Task: estimate the DFT-r2SCAN result for Ge₂Sb₂Te₅ (GST) (space group P1, #1) (P1 configuration, 50% heteroatomic pairs) (remark: doubtful: it includes the strain energy of another functional's geometry).
Answer: ΔEf -0.05 eV per atom
Measurements on Ge2Sb2Te5 (layered tetradymite-like, P-3m1) find a formation enthalpy of -96.16 kJ/mol (298 K, silver-saturated, extrapolated from 455-505 K, EMF of galvanic cells).

Task: estimate the MACE-MPA-0+D3(BJ) (machine-learned potential) result for MgCdZnSe₃ (space group P3m1, #156).
Answer: ΔEf -0.82 eV per atom

Task: estimate the LAK result for ordered GaP₀.₂₅As₀.₇₅ (space group Cm, #8).
Answer: ΔEf -0.49 eV per atom

Task: estimate the DFT-PBE result for GaHfP2F (space group P-6m2).
Answer: ΔEf -1.00 eV per atom